| Crystal | Space group | System | Functional | Result |
|---|---|---|---|---|
| TaNbO5 | Pm | -0.75% biaxial strain in the (001) plane | DFT (PBEsol) | longest distance from Nb to its first shell of neighbours 2.249 Å; strain normal to the (001) plane 0.514 % |
| TiNbVN3 | Imm2 | +3% uniaxial strain along [100] | DFT (PBE) | longest distance from Nb to its first shell of neighbours 2.221 Å; mean transverse strain -0.819 % |
| WNb₃O₈ | Cmmm | +2% (010) biaxial strain | r2SCAN meta-GGA | longest distance from Nb to its first shell of neighbours 2.154 Å; strain normal to the (010) plane -0.798 % |
| AsNbO₄ | Pna2₁ | +0.8% strain applied along the [001] axis | DFT (PBEsol) | longest distance from Nb to its first shell of neighbours 2.220 Å; mean transverse strain -0.108 % |
| Hf2ZrNbO8 | Pmm2 | -0.75% biaxial strain in the (001) plane | DFT (PBE) | longest distance from Nb to its first shell of neighbours 2.038 Å; strain normal to the (001) plane 0.368 % |
| TaNbCN | Cm | at 3 GPa | DFT (PBE) | longest distance from Nb to its first shell of neighbours 2.263 Å; change in volume -0.978 % |
| NbYO₄ | P2₁ | -0.8% (100) biaxial strain | DFT (PBEsol) | longest distance from Nb to its first shell of neighbours 2.160 Å; strain normal to the (100) plane 0.616 % |
| Mo₂NbTaP₄ | Amm2 | +3% (001) biaxial strain | r2SCAN meta-GGA | longest distance from Nb to its first shell of neighbours 2.557 Å; strain normal to the (001) plane -2.389 % |
| NbTaP₂ | C2 | +0.5% (010) biaxial strain | DFT (PBE) | longest distance from Nb to its first shell of neighbours 2.556 Å; strain normal to the (010) plane -0.449 % |
| NbAsI | Cm | -3% uniaxial strain along [100] | DFT (PBE) | longest distance from Nb to its first shell of neighbours 3.158 Å; mean transverse strain 2.615 % |
| Nb₂CSi | Pmmn | pressure: 12 GPa | DFT (PBE) | longest distance from Nb to its first shell of neighbours 2.345 Å; change in volume -5.575 % |
| Nb₃Ta₂ZrN₆ | Cm | +1.5% strain applied along the [001] axis | DFT (PBEsol) | longest distance from Nb to its first shell of neighbours 2.251 Å; mean transverse strain -0.363 % |
| NbScSr₄Se₈ | C2/m | pressure: 6 GPa | DFT (PBE) | longest distance from Nb to its first shell of neighbours 2.555 Å; change in volume -10.20 % |
| HfZr2NbN4 | Cmmm | +0.75% biaxial strain in the (001) plane | DFT (PBEsol) | longest distance from Nb to its first shell of neighbours 2.299 Å; strain normal to the (001) plane -0.517 % |
| ZnPtNbY | Pm | +0.5% (001) biaxial strain | DFT (PBE) | longest distance from Nb to its first shell of neighbours 3.430 Å; strain normal to the (001) plane -0.556 % |
| Nb₂ZrHfO₈ | P2/m | +1.5% strain applied along the [010] axis | DFT (PBE) | longest distance from Nb to its first shell of neighbours 2.190 Å; mean transverse strain -0.577 % |
| Mo₂Nb₂Hf₂C₅ | Cm | +1.6% (001) biaxial strain | r2SCAN meta-GGA | longest distance from Nb to its first shell of neighbours 2.329 Å; strain normal to the (001) plane -0.927 % |
| HfTaNb2N4 | Pmm2 | -1% biaxial strain in the (001) plane | DFT-LDA | longest distance from Nb to its first shell of neighbours 2.205 Å; strain normal to the (001) plane 0.692 % |
| Ta2Nb2AsP3 | Cm | +2.4% biaxial strain in the (010) plane | DFT (PBEsol) | longest distance from Nb to its first shell of neighbours 2.632 Å; strain normal to the (010) plane -1.927 % |
| Ti2NbCo2Al3 | Pmm2 | - | DFT (PBE) | longest distance from Nb to its first shell of neighbours 2.857 Å |
| Nb₂Ta₂HfC₅ | Cm | -0.8% (001) biaxial strain | DFT (PBEsol) | longest distance from Nb to its first shell of neighbours 2.254 Å; strain normal to the (001) plane 0.418 % |
| V₂MoNbO₈ | Pmmm | - | DFT (PBE) | longest distance from Nb to its first shell of neighbours 1.995 Å |
| Nb₃Ta₃AsP₅ | Cm | -1.2% strain applied along the [001] axis | DFT (PBEsol) | longest distance from Nb to its first shell of neighbours 2.577 Å; mean transverse strain 0.403 % |
| Mo₂WNbS₈ | Pmm2 | +0.8% strain applied along the [100] axis | rev-vdW-DF2 | longest distance from Nb to its first shell of neighbours 2.454 Å; mean transverse strain -0.143 % |